Computed values

We ran r²SCAN+U on TiPdCl6 (I4122) and found that its atomic volume is 35.2 Å^3/atom.
We ran r2SCAN on ScBiO4 (P4/m) and found that its atomic volume is 16.2 Å^3/atom.